Calculated properties

We ran HSE06 on boron substituting for a threefold-coordinated silicon atom bonded to three nitrogen atoms close to the interface of SiO₂ on Si₃N₄ (6.8 angstroms inside the Si₃N₄ (amorphous) from interface 1) (remark: one site in one model; shallow levels aren't counted) and found that its stable charge with the Fermi level at the VBM of amorphous Si3N4 is 0.00 e and its stable charge with the Fermi level at the CBM of amorphous Si3N4 is -2 e.